{"formula": "PtS", "sg": "P42/mmc", "case": "+0.75% shear strain between [110] and [001]", "xc": "GFN1-xTB (tight binding)", "remark": "doubtful: it relaxed to a cell whose proportions differ from the given one's by over 8%", "calculated band-gap energy [eV]": 0.0, "measured": "unstrained PtS (P42/mmc): optical gap 0.8 eV (300 K, direct)"}